amorphous InGaZnO4, Ga atom (bonded to 4 O; 3.67 Å from the defect) at an O vacancy holding one H (charge -1; as H on metal; the missing O was bonded to 1 In and 3 Ga; nearest metals Ga at 2.0 Å, Ga at 2.2 Å, Ga at 2.5 Å, In at 2.5 Å and In at 2.9 Å)
functional: HSE06 on r2SCAN geometries
remark: such values missed their lab check; a learned potential made the glass; metals trap two of the electrons, and in HSE06 such forms are almost never as stable as charge +1
⁷¹Ga quadrupolar coupling constant C_Q: 19.0 MHz